Relaxed structures from a DFT study of these cases:
- a layer of atomic O on the Rh(100) surface; 5.2 O atoms/nm²
- subsurface interstitial O under the Rh(100) surface
- the transition state for diffusion of O into the Rh(100) surface
- inward diffusion of O at the Rh(100) surface
- outward diffusion of O at the Rh(100) surface

They can include metastable forms, forms that only their symmetry keeps from distorting, and reference structures, such as a clean host or a free molecule. Many lattices were held, and may come from another functional. Learned potentials proposed many of the starting structures, and made any amorphous part.

A slab (3 O and 48 Rh atoms), relaxed in rev-vdW-DF2 with the first 16 atoms held:
51
Lattice="7.6136 0 0 0 7.6136 0 0 0 23" pbc="T T F"
Rh 1.903 0 5.5
Rh 5.71 0 5.5
Rh 0 1.903 5.5
Rh 3.807 1.903 5.5
Rh 1.903 3.807 5.5
Rh 5.71 3.807 5.5
Rh 0 5.71 5.5
Rh 3.807 5.71 5.5
Rh 0 0 7.403
Rh 3.807 0 7.403
Rh 1.903 1.903 7.403
Rh 5.71 1.903 7.403
Rh 0 3.807 7.403
Rh 3.807 3.807 7.403
Rh 1.903 5.71 7.403
Rh 5.71 5.71 7.403
Rh 1.907 0 9.296
Rh 5.708 0.002 9.3
Rh 3.804 1.903 9.299
Rh 7.613 1.903 9.297
Rh 1.907 3.807 9.296
Rh 5.708 3.805 9.3
Rh 0.003 5.71 9.3
Rh 3.811 5.71 9.289
Rh 0.003 0.019 11.204
Rh 3.8 0.003 11.214
Rh 1.899 1.904 11.219
Rh 0.002 3.788 11.204
Rh 3.8 3.804 11.214
Rh 1.887 5.71 11.214
Rh 5.717 5.71 11.196
Rh 5.701 1.903 11.251
Rh 1.909 0.006 13.139
Rh 5.696 0.005 13.109
Rh 0.013 1.904 13.098
Rh 1.91 3.801 13.139
Rh 5.695 3.801 13.109
Rh 0.057 5.71 13.105
Rh 3.733 5.71 13.068
Rh 3.828 1.903 13.172
O 5.909 5.71 14.062
Rh 2.044 1.904 14.957
Rh 3.818 3.936 15.038
Rh 1.782 5.71 15.019
Rh 3.818 7.485 15.038
Rh 0.09 0.169 15.118
Rh 5.605 1.904 15.06
Rh 0.09 3.639 15.118
Rh 6.254 5.711 15.938
O 4.263 5.711 16.04
O 7.254 1.905 16.122

A slab (3 O and 48 Rh atoms), relaxed in rev-vdW-DF2 with the first 16 atoms held:
51
Lattice="7.6136 0 0 0 7.6136 0 0 0 23" pbc="T T F"
Rh 1.903 0 5.5
Rh 5.71 0 5.5
Rh 0 1.903 5.5
Rh 3.807 1.903 5.5
Rh 1.903 3.807 5.5
Rh 5.71 3.807 5.5
Rh 0 5.71 5.5
Rh 3.807 5.71 5.5
Rh 0 0 7.403
Rh 3.807 0 7.403
Rh 1.903 1.903 7.403
Rh 5.71 1.903 7.403
Rh 0 3.807 7.403
Rh 3.807 3.807 7.403
Rh 1.903 5.71 7.403
Rh 5.71 5.71 7.403
Rh 5.705 0.009 9.302
Rh 3.81 1.903 9.293
Rh 7.613 1.902 9.285
Rh 1.904 3.81 9.297
Rh 5.706 3.798 9.305
Rh 3.807 5.71 9.294
Rh 7.612 5.709 9.313
Rh 1.905 7.609 9.297
Rh 0.021 0.007 11.205
Rh 1.906 1.907 11.192
Rh 5.735 1.906 11.219
Rh 0.014 3.801 11.213
Rh 3.792 3.811 11.215
Rh 1.874 5.706 11.246
Rh 5.69 5.711 11.166
Rh 3.802 7.605 11.204
Rh 1.926 0.018 13.076
Rh 0.005 1.885 13.091
Rh 3.817 1.926 13.08
Rh 1.909 3.79 13.092
Rh 5.773 3.87 13.102
Rh 3.763 5.71 13.107
Rh 5.763 7.571 13.125
O 6.808 5.778 13.483
Rh 0.952 5.725 14.454
Rh 3.832 0.048 14.909
Rh 5.573 1.936 14.893
Rh 2.017 1.876 15.011
Rh 3.748 3.789 15.043
Rh 5.713 5.686 15.148
Rh 7.573 3.519 15.199
Rh 7.502 0.296 15.316
Rh 2.622 5.984 16.184
O 0.506 1.923 16.277
O 4.353 5.084 16.443
